Task: estimate the the study of a defect (r²SCAN, against HSE06's band edges, with one trapped carrier's self-interaction removed) result for Li(Mg) in ZnMgO2 in Pmc21.
Answer: defect's formation energy in mid-gap, under the growth that favours it 0.70 eV

Q: What does DFT (r2SCAN) give for the (021) Ag2Pd15Ca3 surface in Cmmm?
A: The surface energy is 1.19 J/m².

Q: What does DFT (r2SCAN) give for LaSi2 in P4332?
A: The energy of formation is -0.50 eV per atom.
In experiments on LaSi2 (I41/amd), the formation enthalpy is -44.4 kcal/mol (298 K).

Task: estimate the r²SCAN+rVV10 result for GaMg2LiK4As4 in I-42m.
Answer: shear modulus 19 GPa and Young's modulus 48 GPa

Q: What does DFT (r2SCAN) give for Ba3Pd2 in R-3?
A: The net moment is 0.00 μB per atom.

Q: What does r²SCAN+rVV10 give for Zr2Ge2SiTe in Cmcm?
A: The bulk modulus is 66 GPa.

Q: What does DFT-PBEsol give for Sn4Ir4Ho3Na2Si6 in P4/mbm (remark: 4f levels left out)?
A: The calculated band gap is 0.00 eV.

Task: estimate the r²SCAN+U+rVV10 result for the (11-1) Fe2O13N4 surface in C2/c.
Answer: ionization potential 8.07 eV

Task: estimate the DFT (r2SCAN) result for the (011) Pd3NiSi4 surface in P21/m (without spin polarization).
Answer: work function 4.75 eV

Q: What does hybrid DFT (HSE06) give for Ca2ZnSi2O7 in P-421m?
A: The calculated band gap is 5.92 eV.

Task: estimate the DFT (r2SCAN) result for Li2Ba2CdTe2SeF2 in Imm2.
Answer: net moment 0.00 μB per atom

Task: estimate the DFT (r2SCAN) result for Ti2Ge in P4/nmm.
Answer: bulk modulus 131 GPa

Task: estimate the DFT (r2SCAN) result for Ca4Ba3H12BrCl in P-6.
Answer: energy of formation -0.92 eV per atom

Task: estimate the DFT (r2SCAN) result for W6V3RbSi18N36 in P-6m2.
Answer: shear modulus 46 GPa and Young's modulus 116 GPa

Task: estimate the DFT (r2SCAN) result for InTlNa2S4 in P2/m.
Answer: shear modulus 27 GPa and Young's modulus 68 GPa

Q: What does r²SCAN+rVV10 give for Cs2S4O13 in C2/c?
A: The net moment is 0.00 μB per atom.